{"compound": "Sn0.09375Ge0.90625–Sn0.125Ge0.875 heterointerface, strained to Ge (001)", "method": "HSE06+SOC", "electron barrier from Sn0.09375Ge0.90625 into Sn0.125Ge0.875 [eV]": -0.0190, "hole barrier from Sn0.09375Ge0.90625 into Sn0.125Ge0.875 [eV]": -0.0567, "computed E_g(Sn0.09375Ge0.90625) [eV]": 0.459}
{"compound": "Al0.6875Ga0.3125As0.25Sb0.75–Al0.5Ga0.5As0.25Sb0.75 heterointerface, strained to InP (001)", "method": "HSE06+SOC", "electron barrier from Al0.6875Ga0.3125As0.25Sb0.75 into Al0.5Ga0.5As0.25Sb0.75 [eV]": 0.0542, "hole barrier from Al0.6875Ga0.3125As0.25Sb0.75 into Al0.5Ga0.5As0.25Sb0.75 [eV]": -0.0896, "computed E_g(Al0.6875Ga0.3125As0.25Sb0.75) [eV]": 1.22, "computed E_g(Al0.5Ga0.5As0.25Sb0.75) [eV]": 1.19}
{"compound": "Ge0.28125Si0.71875–Ge0.5Si0.5 heterointerface, strained to Si0.625Ge0.375 (001)", "method": "HSE06+SOC", "electron barrier from Ge0.28125Si0.71875 into Ge0.5Si0.5 [eV]": 0.191, "hole barrier from Ge0.28125Si0.71875 into Ge0.5Si0.5 [eV]": -0.185, "computed E_g(Ge0.28125Si0.71875) [eV]": 0.959, "computed E_g(Ge0.5Si0.5) [eV]": 0.965}
{"compound": "Ga0.625In0.375N–Ga0.8125In0.1875N heterointerface, strained to Ga0.625In0.375N (0001)", "method": "HSE06+SOC", "electron barrier from Ga0.625In0.375N into Ga0.8125In0.1875N [eV]": 0.313, "computed E_g(Ga0.625In0.375N) [eV]": 1.87, "computed E_g(Ga0.8125In0.1875N) [eV]": 2.29}